When thortveitite-type Cd2V2O7 is calculated with GW (G₀W₀@PBE), the calculated lowest direct bandgap is 4.538 eV. We ran PBEsol on TaMoIr3Co3 in Amm2, No. 38 (-1.5% equibiaxial strain in (010)) and found that its electronic DOS in a window of about ±0.2 eV centered on the Fermi energy is 0.711 states/eV per atom, its energy relative to the unstrained structure is 11.93 meV/atom and its direction-averaged in-plane stress σ_ip (positive for tension) is -9.617 GPa. When HfSiO4 in I4_1/amd, No. 141 (+1.12% [100]/[001] shear strain) is calculated with PBE, the average nearest-neighbor distance ⟨d_NN⟩ is 1.720 Å, the shortest Si–neighbor distance in the first coordination shell is 1.636 Å and the longest Si bond length in the first coordination shell is 1.641 Å. We ran PBE+D3(BJ) on WVS4 in R3m, No. 160 (in the unit cell of WMoS4) and found that its electronic DOS in a window of about ±0.2 eV centered on the Fermi energy is 0.306 states/eV per atom, its spin polarisation in the vicinity of the Fermi level is -37.26 % and its highest spin moment of any atom is 0.708 μB. We ran LDA on Ru2B3 in P6_3/mmc, No. 194 and found that its electronic DOS in a window of about ±0.2 eV centered on the Fermi energy is 0.199 states/eV per atom. When MnFePtNi9 in P4mm is calculated with MACE-MPA-0 (machine-learned potential), the elastic stiffness coefficient c44 is 126.6 GPa, the ν_H is 0.294, the polycrystalline P-wave velocity is 5.769 km/s, the polycrystalline transverse sound velocity is 3.116 km/s and the Debye temperature from elastic constants is 457.2 K. We ran PBEsol on Heusler AuAgZn2 (+1.6% equibiaxial strain in (001)) (remark: doubtful) and found that its energy relative to the unstrained structure is -1.635 meV/atom. When WMoCo6 in P-6m2 is calculated with PET-OMat-S (machine-learned potential), the Hill shear modulus is 131.6 GPa, the VRH-averaged elastic modulus E is 334.2 GPa, the elastic stiffness coefficient c11 is 432.5 GPa, the elastic stiffness coefficient c12 is 166.0 GPa, the elastic stiffness coefficient c13 is 129.5 GPa and the elastic stiffness coefficient c33 is 461.0 GPa. When Au2ClI in Amm2 is calculated with r²SCAN (remark: doubtful: it includes the strain energy of another functional's geometry), the enthalpy of formation is 0.05 eV/atom. We ran PBE+D3(BJ) on Fe4S3Te in P4mm, No. 99 (+3% equibiaxial strain in (001)) (remark: doubtful) and found that its a is 3.723 Å, its unit-cell edge length c is 9.844 Å, its density is 5.441 g/cm^3, its average nearest-neighbor distance ⟨d_NN⟩ is 2.204 Å, its shortest Te–neighbor distance in the first coordination shell is 2.476 Å and its longest Te bond length in the first coordination shell is 2.476 Å. When CoAg2Cu in Pmm2, No. 25 (+1.5% equibiaxial strain in (001)) is calculated with PBEsol, the a is 2.701 Å, the unit-cell edge length b is 4.503 Å, the unit-cell edge length c is 4.653 Å, the density is 9.927 g/cm^3, the average nearest-neighbor distance ⟨d_NN⟩ is 2.623 Å and the shortest Co–neighbor distance in the first coordination shell is 2.628 Å. We ran rVV10 on Ge2SnMgO4 in P4mm, No. 99 (at p = 1.5 GPa) and found that its calculated lowest direct bandgap is 1.934 eV. When A15 Nb3Bi is calculated with PET-OMAD-S (machine-learned potential), the atomic volume is 18.7 Å^3/atom. We ran GFN1-xTB (tight binding) on WNb3Se7Te in P3m1, No. 156 ((0001)-plane biaxial strain: +1.5%, cell clamped out of plane) and found that its electronic DOS in a window of about ±0.4 eV centered on the Fermi energy is 0.842 states/eV per atom, its energy relative to the unstrained structure is 3.288 meV/atom and its direction-averaged in-plane stress σ_ip (positive for tension) is 1.718 GPa. When CdSiN2 in P3m1, No. 156 is calculated with SevenNet-l3i5 (machine-learned potential), the atomic volume is 12.3 Å^3/atom. We ran LDA on SiC in P6_3/mmc, No. 194 and found that its enthalpy of formation is 0.40 eV/atom. In experiments on SiC (cubic, beta, F-43m), the formation enthalpy is -65.3 kJ/mol, or -0.338 eV/atom (298.15 K). We ran PBE on HfZrSi2O8 in I-4m2, No. 119 (+4.5% [110]/[001] shear strain) and found that its average nearest-neighbor distance ⟨d_NN⟩ is 1.726 Å, its shortest O–neighbor distance in the first coordination shell is 1.640 Å and its longest O bond length in the first coordination shell is 1.654 Å. When Ca2SnTeO6 in C2/m, No. 12 (+1.5% equibiaxial strain in (001)) is calculated with PBE, the energy relative to the unstrained structure is 3.555 meV/atom and the direction-averaged in-plane stress σ_ip (positive for tension) is 2.950 GPa. When W2Mo in P-3m1, No. 164 (+1.5% equibiaxial strain in (0001)) is calculated with PBE, the atomic volume is 16.2 Å^3/atom. We ran PBEsol on GaAlP2 in R3m (+3% biaxial strain in the (0001) plane) and found that its energy relative to the unstrained structure is 20.29 meV/atom and its direction-averaged in-plane stress σ_ip (positive for tension) is 5.188 GPa. When t-ZrO2 (uniaxial strain ε = +3.6% along [110]) is calculated with r²SCAN, the electron band mass is 0.78 m₀. We ran PBEsol on MnNi2Sb in P6_3/mmc, No. 194 and found that its enthalpy of formation is -0.08 eV/atom. When VNb2TaC4 in R3m (+0.5% uniaxial strain along [0001]) is calculated with PBE, the a is 3.121 Å, the unit-cell edge length c is 30.53 Å, the density is 9.009 g/cm^3, the average nearest-neighbor distance ⟨d_NN⟩ is 2.193 Å, the shortest V–neighbor distance in the first coordination shell is 2.137 Å and the longest V bond length in the first coordination shell is 2.156 Å. When WGeSi in P4mm is calculated with MACE-MPA-0 (machine-learned potential), the atomic volume is 14.4 Å^3/atom.